Computed values

r2SCAN+rVV10 run on Te1 Th2 (I4/mmm, no. 139) finished: mass per unit volume = 10.34 g/cm^3, atomisation energy per atom = 5.72 eV/atom, electronic DOS g(EF) = 0.81 per eV per atom
r2SCAN+rVV10 run on Na2CoAlO4 (P2/m) finished: mass per unit volume = 4.40 g/cm^3, signed distance to the hull of all other phases (positive above) = 4 meV per atom, atomisation energy per atom = 5.03 eV/atom
r2SCAN meta-GGA run on LuYCo4 (F-43m) finished: mass per unit volume = 9.23 g/cm^3, signed distance to the hull of all other phases (positive above) = 30 meV per atom, atomisation energy per atom = 4.70 eV/atom, electronic DOS g(EF) = 1.05 per eV per atom
r2SCAN meta-GGA run on CaLa3Bi3Te (Pm-3m), no spin finished: mass per unit volume = 6.99 g/cm^3, atomisation energy per atom = 4.25 eV/atom, electronic DOS g(EF) = 0.158 per eV per atom
r2SCAN meta-GGA run on Ca1 P2 Rh2 (I4/mmm, no. 139) finished: mass per unit volume = 6.57 g/cm^3, signed distance to the hull of all other phases (positive above) = 32 meV per atom, atomisation energy per atom = 5.01 eV/atom, electronic DOS g(EF) = 0.63 per eV per atom
r2SCAN meta-GGA run on C1 In7 Nb2 (P-3m1, no. 164) finished: mass per unit volume = 7.63 g/cm^3, atomisation energy per atom = 3.90 eV/atom, electronic DOS g(EF) = 0.34 per eV per atom
r2SCAN meta-GGA run on ScP3O9 (R3) finished: mass per unit volume = 2.01 g/cm^3, signed distance to the hull of all other phases (positive above) = 8 meV per atom, atomisation energy per atom = 5.73 eV/atom [expt.: ScP3O9 (I-43d): density = 2.48 g/cm³]
r2SCAN meta-GGA run on Cl6 Ir1 K3 (R-3, no. 148) finished: mass per unit volume = 2.88 g/cm^3, signed distance to the hull of all other phases (positive above) = 40 meV per atom, atomisation energy per atom = 3.37 eV/atom
r2SCAN meta-GGA run on TbVO4 (I41/amd) finished: mass per unit volume = 5.65 g/cm^3, signed distance to the hull of all other phases (positive above) = -210 meV per atom
r2SCAN meta-GGA run on Al6 Ca1 Li1 (Fm-3m, no. 225) finished: mass per unit volume = 2.41 g/cm^3, signed distance to the hull of all other phases (positive above) = 107 meV per atom, atomisation energy per atom = 3.23 eV/atom, electronic DOS g(EF) = 0.27 per eV per atom
r2SCAN meta-GGA run on La3 N1 S3 (Pnma, no. 62) finished: mass per unit volume = 5.14 g/cm^3, signed distance to the hull of all other phases (positive above) = -24 meV per atom, atomisation energy per atom = 5.98 eV/atom
r2SCAN+rVV10 run on Be3 F10 K2 Li2 (P21212, no. 18) finished: mass per unit volume = 1.91 g/cm^3, atomisation energy per atom = 4.85 eV/atom
r2SCAN+rVV10 run on Cs1 I3 Sc1 (P63/mmc, no. 194) finished: mass per unit volume = 4.72 g/cm^3, signed distance to the hull of all other phases (positive above) = -9 meV per atom, electronic DOS g(EF) = 0.41 per eV per atom
r2SCAN+rVV10 run on K2BrCl5 (C2/m) finished: mass per unit volume = 2.44 g/cm^3
r2SCAN meta-GGA run on Al1 Ga1 O4 Sr1 (P21, no. 4) finished: mass per unit volume = 4.17 g/cm^3, signed distance to the hull of all other phases (positive above) = 8 meV per atom, atomisation energy per atom = 5.68 eV/atom
r2SCAN meta-GGA run on Ca2HgSi (Fm-3m) finished: mass per unit volume = 5.15 g/cm^3, atomisation energy per atom = 2.86 eV/atom, electronic DOS g(EF) = 0.062 per eV per atom
r2SCAN+U run on Li2 Mn1 Ni1 O4 (P2/c, no. 13) finished: mass per unit volume = 4.62 g/cm^3, signed distance to the hull of all other phases (positive above) = 12 meV per atom
r2SCAN meta-GGA run on CsNi2Sb2 (C2/m) finished: mass per unit volume = 5.96 g/cm^3, signed distance to the hull of all other phases (positive above) = 31 meV per atom, atomisation energy per atom = 3.33 eV/atom, electronic DOS g(EF) = 0.33 per eV per atom
r2SCAN meta-GGA run on Bi1 Pt2 Sb1 (P-6m2, no. 187) finished: mass per unit volume = 13.61 g/cm^3, signed distance to the hull of all other phases (positive above) = 22 meV per atom, atomisation energy per atom = 4.39 eV/atom, electronic DOS g(EF) = 0.46 per eV per atom
r2SCAN meta-GGA run on C2 Sc1 V1 (P-6m2, no. 187) finished: mass per unit volume = 4.67 g/cm^3, signed distance to the hull of all other phases (positive above) = 18 meV per atom, atomisation energy per atom = 6.61 eV/atom, electronic DOS g(EF) = 0.37 per eV per atom
PBE+D3 run on As2 Ba2 Bi1 (Immm, no. 71) finished: mass per unit volume = 6.83 g/cm^3, electronic DOS g(EF) = 0.39 per eV per atom
r2SCAN meta-GGA run on Co2 Si2 Ti1 (I4/mmm, no. 139) finished: mass per unit volume = 5.87 g/cm^3, signed distance to the hull of all other phases (positive above) = 106 meV per atom, atomisation energy per atom = 5.24 eV/atom, electronic DOS g(EF) = 0.49 per eV per atom
r2SCAN meta-GGA run on Al1 Ru2 Sc1 (Fm-3m, no. 225) finished: mass per unit volume = 7.72 g/cm^3, signed distance to the hull of all other phases (positive above) = 35 meV per atom, atomisation energy per atom = 5.65 eV/atom, electronic DOS g(EF) = 0.99 per eV per atom
r2SCAN+D4 run on Mo1 S3 Se1 W1 (P3m1, no. 156) finished: mass per unit volume = 6.14 g/cm^3, signed distance to the hull of all other phases (positive above) = 30 meV per atom
r2SCAN meta-GGA run on Li1 P3 Si2 (Imm2, no. 44) finished: mass per unit volume = 2.28 g/cm^3, signed distance to the hull of all other phases (positive above) = 3 meV per atom, atomisation energy per atom = 3.89 eV/atom
r2SCAN+rVV10 run on As2 Ca1 Mg5 Sb2 (P-3m1, no. 164) finished: mass per unit volume = 3.76 g/cm^3, signed distance to the hull of all other phases (positive above) = 47 meV per atom, atomisation energy per atom = 3.08 eV/atom
r2SCAN+rVV10 run on Hg1 I1 Li1 (Cmcm, no. 63) finished: mass per unit volume = 6.72 g/cm^3, signed distance to the hull of all other phases (positive above) = 56 meV per atom, atomisation energy per atom = 2.13 eV/atom, electronic DOS g(EF) = 0.08 per eV per atom
BEEF-vdW run on Na6 Nb3 O28 P6 Sb1 (P1, no. 1) finished: mass per unit volume = 3.33 g/cm^3
r2SCAN meta-GGA run on Ag2 Au2 K3 Se2 (P-3m1, no. 164) finished: mass per unit volume = 5.92 g/cm^3, signed distance to the hull of all other phases (positive above) = 150 meV per atom, atomisation energy per atom = 2.87 eV/atom, electronic DOS g(EF) = 0.06 per eV per atom
r2SCAN meta-GGA run on La3 Se4 (I-43d, no. 220) finished: mass per unit volume = 6.45 g/cm^3, signed distance to the hull of all other phases (positive above) = 18 meV per atom, atomisation energy per atom = 5.43 eV/atom, electronic DOS g(EF) = 0.97 per eV per atom
r2SCAN+D4 run on α-BiI (C2/m) finished: mass per unit volume = 6.75 g/cm^3, signed distance to the hull of all other phases (positive above) = 11 meV per atom
DFT (PBEsol) run on Th2O2Te3 (P4mm) finished: mass per unit volume = 8.30 g/cm^3, electronic DOS g(EF) = 0.38 per eV per atom